Calculated properties

gas-phase dissociative ionization e⁻ + BMe2(OPh) → BMe2⁺ + OPh + 2 e⁻ by B2GP-PLYP-D3(BJ)//ωB97X-D3(BJ) (remark: not checked against measurements; spin-contaminated) -> thermochemical threshold energy at 0 K 11.20 eV
the aqueous cleavage of the Si-H bond of Si(SiH3)3-H (a cluster model of silicon) by HF2⁻, 2 further explicit waters, etchant at 1 mol/L, associative path by DLPNO-CCSD(T)/CBS//B3LYP-D4 plus ωB97M-V/SMD solvation (remark: this method missed its lab check) -> Gibbs energy of the reactant complex relative to the separated reactants (25 °C) 34.8 kJ/mol, Gibbs energy of the first transition state relative to the separated reactants (Si-F forms, 25 °C) 85.4 kJ/mol, Gibbs energy of the intermediate relative to the separated reactants (adduct, 25 °C) 76.2 kJ/mol, Gibbs energy of the product complex relative to the separated reactants (25 °C) -26.7 kJ/mol
clean Mo(110), band of the antisymmetric W-F stretch of F bonded to Mo and W (the lower in wavenumber of 2 such; one mode per cell) at the reacting site before the step WF4* → WF3* + F* (earlier: WF6 dissociates at its bond to F, then the fragment gives F to the face), 1.1 nm² surface cell by rev-vdW-DF2 (remark: not checked against measurements) -> infrared intensity (per cell, field normal to the surface) 0.6 km/mol
α-cristobalite SiO2(101) slab with 4.9 single Si–OH groups per square nanometer of surface, reaction O-H* + Nb(NtBu)(NEt2)3 → O-Nb(NtBu)(NEt2)2* + HNEt2 (first ligand exchange), cell area 1.63 nm² by RPBE//r2SCAN+rVV10 (remark: not checked against measurements) -> adsorption energy before reaction (negative if bound) 0.43 eV, reaction energy (from the separated reactants to the separated products) -0.63 eV, reaction energy (from the separated reactants to the separated products, at the best site found) -0.80 eV, reaction energy (from the separated reactants to the adsorbed products, before desorption) 0.56 eV, desorption energy of the gaseous product -1.19 eV